Q: What does LDA+U give for SrMgTi2O6 (Fm-3m) (remark: doubtful)?
A: The harmonic mean of the directional hole effective masses is 1.213 m0.

Q: What does mBEEF give for Cd2Fe3Si (R-3m)?
A: The mean density of states in a window of roughly ±0.2 eV centred on EF is 0.494 states/eV per atom, the electron spin polarization in an energy window around EF is -26.45 % and the max. atomic spin moment ms is 2.548 μ_B.

Q: What does optPBE-vdW give for Cd3Zn2S4Te (Imm2)?
A: The volume per atom is 25 Å3/atom.

Q: What does PBEsol+D3(BJ) give for orthorhombic Zn₃CdO₄ (Amm2)?
A: The ΔEf is -1.3 eV per atom.

Q: What does PET-OMat-S (machine-learned potential) give for CsMg2Cl5 (C2)?
A: The Debye temperature from elastic wave velocities is 113.7 K.

Task: estimate the r²SCAN result for NbZrAg (I4mm) (on the lattice of HfZrAg).
Answer: basal-plane ρλ 8.661 10⁻¹⁶ Ω m² and ρλ along the c-axis 10.98 10⁻¹⁶ Ω m²

Task: estimate the HSE03 result for monoclinic Sc₃AsS₂Se₄ (Cm).
Answer: calculated electronic band gap 1.3 eV

Q: What does PET-MAD-S 1.6 (machine-learned potential) give for rhombohedral YAgK₂I₆ (R3)?
A: The elastic tensor component C11 is 22.52 GPa, the elastic tensor component C12 is 17.35 GPa, the elastic tensor component C13 is 10.22 GPa, the elastic tensor component C33 is 16.88 GPa and the elastic tensor component C44 is 2.15 GPa.

Q: What does r²SCAN give for rhombohedral AlNb₂C (R-3m) ((0001) biaxial strain, ε = +3%)?
A: The (0001) out-of-plane strain is -2.300 %.

Q: What does LDA give for hexagonal InCu₂Au₃ (P-6m2)?
A: The ΔEf is 0.1 eV per atom.

Task: estimate the r²SCAN result for Na2HOCl (P21/m).
Answer: theoretical density 2.171 g cm⁻³, ⟨dNN⟩ 1.854 Å, lattice parameter a 5.833 Å, b lattice parameter 3.634 Å, c 7.266 Å and lattice parameter β (conventional cell) 102.1 deg

Task: estimate the BEEF-vdW result for tetragonal NbVO₅ (P4/nmm) (remark: doubtful).
Answer: electron effective mass m* 1.63 m0